Computed values

| Compound | System | Theory | Remark | Result |
|---|---|---|---|---|
| dried amorphous SiO2 surface with strained, exposed Si and a free OH density of 1.4 nm⁻² | O atom (bonded to C and Si, and to Si of the surface) of intact adsorbed SiMe3(OMe), coverage 0.69 per nm² | PBEsol ΔSCF on r²SCAN+rVV10 geometries | its lab check passed, but had no case like this; one small patch, and a learned potential made the glass; the surface is metastable, as it has a lower form | O 1s binding energy (referenced to the vacuum level of the adsorbate-free surface, calibrated to one measured line) 540.07 eV; XPS chemical shift of O 1s from the substrate component 1.90 eV |
| gas-phase dissociative electron attachment e⁻ + TeHPh → TePh + H⁻ | - | PBE0-D3(BJ)//ωB97X-D3(BJ) | not checked against measurements | thermochemical onset at 0 K 1.96 eV |
| β-Si3N4(0001) with 6.0 NH2 and 6.0 NH per nm², in which Br has replaced 4.0 NH2 per nm² | 1.50 nm² cell | r²SCAN+rVV10 | - | q_Si from Bader analysis before modification, averaged over surface Si that will bond to 1 added Br 3.22 e; Q_Bader (mean, after modification) of surface Si bonded to 1 added Br 3.13 e; avg. Si-N back bond length, surface before modification, intact bonds, surface Si with 1 added Br 1.723 angstrom; mean Si–N back-bond length after modification, intact back bonds of surface Si bonded to 1 added Br 1.709 angstrom |
| reaction of HCl with GaCl2(AsH2)(H2O) in water to give AsH3 and GaCl3(H2O) | undissociated molecules at 1 mol/L in pure water, no explicit solvent | ωB97M-V/C-PCM//B3LYP-D4 | checked against only a few measurements | change in Gibbs energy on reaction at 25 °C -52.5 kJ mol⁻¹ |
| alpha-germanium | substitutional P atom next to F at an interstitial site (P(Ge)–F(i)), at the measured lattice, charge 0, atom: P with 4 Ge at 2.40 to 2.62 Å, part of the defect | HSE06 ΔSCF on r²SCAN geometries | such values missed their lab check, which had only other elements; one k-point can split like atoms by about 0.3 eV | P 2p core-level shift with respect to P_Ge in the +1 charge state -0.60 eV |
| Cl-covered Nb(110) (4.9 Cl atoms per nm² on the terrace) | etch step *NbCl2 + *Cl → NbCl3(g) (the Nb is an adatom, and takes Cl from the terrace), 1.23 nm² cell | RPBE//r²SCAN+rVV10 | not checked against measurements; the saddle may be that of another motion | activation barrier 0.48 eV; energy barrier of the back reaction from the adsorbed products 0.28 eV |
| adsorbate-free Rh(111) | surface Rh atom (bonded to H and 9 Rh, and to Si of the adsorbate; 0.1 Å above the adsorbate-free surface's top heavy atom) beside intact adsorbed SiH(NMe2)3, coverage 1.01 per nm² | r²SCAN ΔSCF on r²SCAN+rVV10 geometries | its lab check passed, but had no case like this; partly dissociated, with a bond stretched by over 18%; at best metastable, as a reacted form is lower | EB(Rh 3d5/2) (EF = 0, calibrated to one experimental line) 307.20 eV; XPS chemical shift of Rh 3d5/2 from the substrate component -0.02 eV; initial-state contribution to the Rh 3d5/2 core-level shift relative to the substrate peak -0.23 eV; final-state relaxation term in BE(Rh 3d5/2) − BE(substrate Rh 3d5/2) 0.21 eV |
| SiBrI(ads) → SiI(ads) + Br(ads) on Si-terminated NbSi2(10-12) | - | harmonic transition-state theory on optB88-vdW//rev-vdW-DF2 | the same calculation in rev-vdW-DF2 missed its lab check on barriers | log10 k_fwd (s⁻¹) at 200 °C 10.9; log10 k_fwd (s⁻¹) at 300 °C 11.1; log10 k_fwd (s⁻¹) at 400 °C 11.3 |
| bare Mo(110) | reaction Ti(NMe2)4 → Ti(NMe2)3* + NMe2* (dissociative adsorption), 1.12 nm² cell | rev-vdW-DF2//r²SCAN+rVV10 | r2SCAN+rVV10 missed its lab check on barriers | activation barrier from the adsorbed state 0.47 eV; relative energy of the transition state (zero = separated reactants) -2.63 eV; energy barrier of the reverse step 0.11 eV; overall barrier height, largest energy difference between any state and a later, higher one 0.47 eV |
| wurtzite-type Al0.67Sc0.33N with zinc substituted on 2.08% and silicon on 2.08% of the cation sites | stress-free, one quasi-random Al30Sc16SiZnN48 cell | r²SCAN+rVV10 | - | crystal density 3.450 g/cm³; effective IR-active phonon frequency for E ⊥ c 611 cm⁻¹; effective polar phonon frequency along c 488 cm⁻¹ |
| a-InGaZnO (In:Ga:Zn = 1:2:1) | O atom (of a hydroxyl; neighbours Ga at 2.05 Å (which has 5 O), Ga at 2.20 Å (4 O), In at 2.40 Å (7 O); H at 0.984 Å; 0.98 Å from the defect) at interstitial H (charge -1; as a hydroxyl; nearest metals Ga at 2.5 Å, Ga at 2.6 Å, Ga at 2.6 Å, Ga at 2.6 Å and In at 2.6 Å) | r2SCAN | not checked against measurements; a learned potential made the glass; metals trap two of the electrons, and in HSE06 such forms are almost never as stable as charge +1; without the cell's charged background, about 0.2 eV higher per unit of positive charge; with the core hole its sign may differ | O 1s BE shift (initial state only) vs. mean O BE of the defect-free film -0.02 eV; change in the atom's initial-state O 1s binding energy on introducing the defect 0.20 eV |
| a-InGaZnO (In:Ga:Zn = 4:1:1) | O atom (bonded to 3 In and 1 Zn; 3.57 Å from the defect) at interstitial H (charge +1; as a hydroxyl; nearest metals In at 2.7 Å, Ga at 2.7 Å, In at 2.7 Å, In at 2.8 Å and In at 2.9 Å) | r2SCAN | such values missed their lab check; a learned potential made the glass | ¹⁷O quadrupolar coupling constant C_Q -1.77 MHz; quadrupolar asymmetry 0.13 |